First-principles data

formula, space group, method, remark, result
SrInAlSe4, "P4/nbm, No. 125", PBEsol, -, "direction-averaged optical dielectric constant 6.582; n_avg (long-wavelength limit, mean over directions) 2.566; optical anisotropy Δn (n_e − n_o) 0.345"
CaY2O4, "Fd-3m, No. 227", PBEsol, -, "direction-averaged optical dielectric constant 3.776; n_avg (long-wavelength limit, mean over directions) 1.943; optical anisotropy Δn (n_e − n_o) 0.000"
YInSe2S, Cc, PBEsol, doubtful, "direction-averaged optical dielectric constant 9.197; n_avg (long-wavelength limit, mean over directions) 3.033"
MgGa2SnN4, I-42m, PBEsol, doubtful, "direction-averaged optical dielectric constant 6.400; orientation-averaged phonon thermal conductivity at room temperature 60.96 W/m-K; in-plane (⊥ c) lattice thermal conductivity at room temperature 59.91 W/m-K; κ_L along the c axis at room temperature 63.06 W/m-K; average κ_L at room temperature (isotopically pure) 67.69 W/m-K; n_avg (long-wavelength limit, mean over directions) 2.530"